{"compound": "monoclinic VP2O7", "space_group": "P21/c", "method": "hybrid DFT (HSE06)", "calculated energy band gap [eV]": 2.97}
{"compound": "tetragonal Sc2CuIn", "space_group": "P4/mmm", "method": "DFT (r2SCAN)", "calculated energy band gap [eV]": 0.00}
{"compound": "monoclinic LiEuErS3", "space_group": "C2/m", "method": "hybrid DFT (HSE06)", "remark": "4f levels left out", "calculated energy band gap [eV]": 0.88}
{"compound": "monoclinic RbNaTl2Cl4", "space_group": "P2/m", "method": "hybrid DFT (HSE06)", "calculated energy band gap [eV]": 3.96}
{"compound": "mcconnellite (CuCrO2)", "method": "r²SCAN+U", "calculated energy band gap [eV]": 2.03, "measured": "band gap 3.2 eV"}
{"compound": "hexagonal NiO2", "space_group": "P63/mmc", "method": "hybrid DFT (HSE06)", "calculated energy band gap [eV]": 2.71}
{"compound": "MnSn3Br8", "space_group": "R-3m", "method": "hybrid DFT (HSE06)", "calculated energy band gap [eV]": 3.01}
{"compound": "monoclinic LiAs", "space_group": "P21/c", "method": "GW (G0W0 from r²SCAN)", "calculated energy band gap [eV]": 1.19}